Simulation summary

With HSE06, we obtain for Li3InP2 (space group P42/nmc) a volume of 17.8 Å³/atom.